Q: What does r²SCAN give for orthorhombic In8Au2Ir3 (No. 65)?
A: The L* value is 76, the a* value is 1, the b* coordinate in CIELAB colour space is 3 and the C* value in CIELAB color space is 3.

Q: What does r²SCAN give for orthorhombic CoTmC2 (No. 38)?
A: The L* value is 66, the a* value is 6, the b* coordinate in CIELAB colour space is -4 and the C* value in CIELAB color space is 7.

Task: estimate the r²SCAN result for orthorhombic AuPt4La5 (No. 71).
Answer: L* value 91, a* value -15, b* coordinate in CIELAB colour space 62 and C* value in CIELAB color space 64

Task: estimate the r²SCAN result for orthorhombic InAg5 (No. 38).
Answer: L* value 93, a* value 0.00, b* coordinate in CIELAB colour space 3 and C* value in CIELAB color space 3

Task: estimate the r²SCAN result for Ca6IrAu (P-31c).
Answer: L* value 81, a* value 1, b* coordinate in CIELAB colour space 6 and C* value in CIELAB color space 6

Task: estimate the r²SCAN result for NbMnCoRu (F-43m).
Answer: L* value 79, a* value 1, b* coordinate in CIELAB colour space -5 and C* value in CIELAB color space 5

Task: estimate the r²SCAN result for MoPd2Au (R3m).
Answer: L* value 80, a* value 0.00, b* coordinate in CIELAB colour space 1 and C* value in CIELAB color space 1

Task: estimate the r²SCAN result for tetragonal GaInMg5 (No. 123).
Answer: L* value 89, a* value 3, b* coordinate in CIELAB colour space -2 and C* value in CIELAB color space 4

Task: estimate the r²SCAN result for monoclinic InAg3Mg2 (No. 15).
Answer: L* value 91, a* value -1, b* coordinate in CIELAB colour space 2 and C* value in CIELAB color space 2

Q: What does r2SCAN+rVV10 give for rhombohedral Sc3YCa3Te8 (No. 166)?
A: The L* value is 62, the a* value is -9, the b* coordinate in CIELAB colour space is 5 and the C* value in CIELAB color space is 10.

Q: What does r²SCAN give for BaAg4In4 (P42/nmc)?
A: The L* value is 86, the a* value is 2, the b* coordinate in CIELAB colour space is 1 and the C* value in CIELAB color space is 2.

Q: What does r²SCAN give for Ti2TaSi2 (P4/mbm)?
A: The L* value is 76, the a* value is 0.00, the b* coordinate in CIELAB colour space is 3 and the C* value in CIELAB color space is 3.